Calculated properties

Compound; Symmetry; Functional; Result
Al4NAs2P; #82; PET-OMAD-S (machine-learned potential); "C44 59.58 GPa; Poisson's ratio (Voigt–Reuss–Hill average) 0.295; empirically predicted hardness H_V 6.713 GPa; v_L (polycrystal) 6.676 km s⁻¹; speed of sound (shear waves, polycrystal) 3.599 km s⁻¹; Θ_D (elastic) 453.8 K"
lithium selenogallate; #115; PET-MAD-S 1.6 (machine-learned potential); "C44 20.94 GPa; Poisson's ratio (Voigt–Reuss–Hill average) 0.285; v_L (polycrystal) 3.992 km s⁻¹; speed of sound (shear waves, polycrystal) 2.190 km s⁻¹; Θ_D (elastic) 255.2 K"
Ti4IrAu; #123; DFT-HSE06; "C44 121.3 GPa; Poisson's ratio (Voigt–Reuss–Hill average) 0.280; v_L (polycrystal) 5.393 km s⁻¹; speed of sound (shear waves, polycrystal) 2.980 km s⁻¹; Θ_D (elastic) 391.8 K"
Cd4SnSiO8; #82; MACE-MPA-0 (machine-learned potential); "C44 23.98 GPa; Poisson's ratio (Voigt–Reuss–Hill average) 0.398"
KCu3Se2; #164; PET-OMAD-S (machine-learned potential); "C44 12.61 GPa; Poisson's ratio (Voigt–Reuss–Hill average) 0.266; v_L (polycrystal) 2.547 km s⁻¹; speed of sound (shear waves, polycrystal) 1.438 km s⁻¹; Θ_D (elastic) 163.3 K"
BaMg2ZnGa; #107; PET-MAD-S 1.6 (machine-learned potential); "C44 23.33 GPa; Poisson's ratio (Voigt–Reuss–Hill average) 0.311; v_L (polycrystal) 3.559 km s⁻¹; speed of sound (shear waves, polycrystal) 1.865 km s⁻¹; Θ_D (elastic) 210.0 K"
TiRuNiAl; P4mm; MACE-MPA-0 (machine-learned potential); "C44 82.89 GPa; Poisson's ratio (Voigt–Reuss–Hill average) 0.302; v_L (polycrystal) 6.392 km s⁻¹; speed of sound (shear waves, polycrystal) 3.405 km s⁻¹; Θ_D (elastic) 475.4 K"
Cd4S2SeTe; #160; PET-MAD-S 1.6 (machine-learned potential); "C44 14.06 GPa; Poisson's ratio (Voigt–Reuss–Hill average) 0.355; v_L (polycrystal) 3.659 km s⁻¹; speed of sound (shear waves, polycrystal) 1.733 km s⁻¹; Θ_D (elastic) 190.2 K"
In4PAsSb2; #82; DFT-PBEsol; "C44 32.29 GPa; Poisson's ratio (Voigt–Reuss–Hill average) 0.294; empirically predicted hardness H_V 3.664 GPa; v_L (polycrystal) 3.884 km s⁻¹; speed of sound (shear waves, polycrystal) 2.097 km s⁻¹; Θ_D (elastic) 223.2 K"
ZrRuAl2; F-43m; DFT (LDA); "C44 97.42 GPa; Poisson's ratio (Voigt–Reuss–Hill average) 0.380"
HfTiAg4Al2; P-6m2; PET-OMat-S (machine-learned potential); "C44 43.37 GPa; Poisson's ratio (Voigt–Reuss–Hill average) 0.327; v_L (polycrystal) 4.496 km s⁻¹; speed of sound (shear waves, polycrystal) 2.280 km s⁻¹; Θ_D (elastic) 290.0 K"
TaNiAs; P63/mmc; PET-OMat-S (machine-learned potential); "C44 70.13 GPa; Poisson's ratio (Voigt–Reuss–Hill average) 0.372; v_L (polycrystal) 4.650 km s⁻¹; speed of sound (shear waves, polycrystal) 2.099 km s⁻¹; Θ_D (elastic) 287.0 K"